crystal, space group, functional, result
LuAP (lutetium orthoaluminate), -, GGA-PBEsol, mean surface energy of the equilibrium shape 1.70 J/m²; share of the equilibrium shape on its main form of face 58 %; flatness of the equilibrium shape 1.05; elongation of the equilibrium shape 1.05; sphericity of the equilibrium shape 0.92; formation energy of a 5 nm particle -3.246 eV per atom
La3Sc2AsS6, Cmc21, r2SCAN+rVV10, magnetic moment 0.00 μB/atom